Computed values

r²SCAN gives Al31NiO48 (P1, triclinic) a D_calc of 4.05 g/cm³, an energy above the lowest-energy combination of other phases of 7 meV/atom and a cohesive energy Ec of 6.39 eV per atom.
r2SCAN+rVV10 gives In31OsP32 (P-43m, cubic) a D_calc of 4.87 g/cm³, an energy above the lowest-energy combination of other phases of 45 meV/atom, a cohesive energy Ec of 3.50 eV per atom and an electronic DOS g(EF) of 0.14 per eV per atom.
r²SCAN gives ScNi2 (Fd-3m) a D_calc of 6.71 g/cm³, an energy above the lowest-energy combination of other phases of -65 meV/atom, a cohesive energy Ec of 4.93 eV per atom and an electronic DOS g(EF) of 0.63 per eV per atom.
r²SCAN gives GaScZnO4 (P2_1/m, monoclinic) a D_calc of 5.08 g/cm³, an energy above the lowest-energy combination of other phases of 31 meV/atom and a cohesive energy Ec of 5.40 eV per atom.
r²SCAN predicts that Al15Mg2Sr2 (R-3m, rhombohedral) has a D_calc of 2.83 g/cm³, an energy above the lowest-energy combination of other phases of 27 meV/atom, a cohesive energy Ec of 3.32 eV per atom and an electronic DOS g(EF) of 0.34 per eV per atom.
r²SCAN gives MnScSi (Pnma, orthorhombic) a D_calc of 4.28 g/cm³, an energy above the lowest-energy combination of other phases of -35 meV/atom, a cohesive energy Ec of 4.65 eV per atom and an electronic DOS g(EF) of 0.71 per eV per atom. In the lab, MnScSi (Fe2P type, P-62m) shows a density of 4.44 g/cm³ (X-ray density, X-ray diffraction).
r²SCAN predicts that Cs2ZrO3 (cesium zirconate) (Cmcm, orthorhombic) has a D_calc of 5.15 g/cm³, an energy above the lowest-energy combination of other phases of -70 meV/atom and a cohesive energy Ec of 5.25 eV per atom. In experiments on it, the density is 5.2 g/cm³ (orthorhombic, theoretical (X-ray) density).
r²SCAN gives Nb7HfSi8O32 (I-42m, tetragonal) a D_calc of 5.07 g/cm³, an energy above the lowest-energy combination of other phases of 89 meV/atom and a cohesive energy Ec of 6.63 eV per atom.
r²SCAN gives ScTiAs (I4/mmm) (no spin) a D_calc of 5.21 g/cm³, a cohesive energy Ec of 4.96 eV per atom and an electronic DOS g(EF) of 0.925 per eV per atom.
r²SCAN gives Zr18Se35 (P3m1) (no spin) a D_calc of 5.03 g/cm³, a cohesive energy Ec of 5.15 eV per atom and an electronic DOS g(EF) of 0.348 per eV per atom.
r2SCAN+rVV10 predicts that WCa35N12Te18 (P1, triclinic) has a D_calc of 4.15 g/cm³, an energy above the lowest-energy combination of other phases of 75 meV/atom and a cohesive energy Ec of 4.36 eV per atom.
r²SCAN gives RuZrSi (P-62m, hexagonal) a D_calc of 7.69 g/cm³, an energy above the lowest-energy combination of other phases of 10 meV/atom, a cohesive energy Ec of 6.54 eV per atom and an electronic DOS g(EF) of 0.43 per eV per atom.
r²SCAN predicts that LaRh5Si2 (Immm) has a D_calc of 9.17 g/cm³, an energy above the lowest-energy combination of other phases of 17 meV/atom, a cohesive energy Ec of 5.90 eV per atom and an electronic DOS g(EF) of 0.49 per eV per atom.
r²SCAN predicts that Ga6V2Hf3 (Pmmn, orthorhombic) has a D_calc of 9.54 g/cm³, an energy above the lowest-energy combination of other phases of 6 meV/atom, a cohesive energy Ec of 4.63 eV per atom and an electronic DOS g(EF) of 0.41 per eV per atom.
r²SCAN predicts that CuZr3S (Cmcm, orthorhombic) has a D_calc of 6.39 g/cm³, an energy above the lowest-energy combination of other phases of 18 meV/atom, a cohesive energy Ec of 5.59 eV per atom and an electronic DOS g(EF) of 0.97 per eV per atom.
r²SCAN predicts that Bi14O24S (Cm, monoclinic) has a D_calc of 8.47 g/cm³, an energy above the lowest-energy combination of other phases of -12 meV/atom and a cohesive energy Ec of 3.98 eV per atom.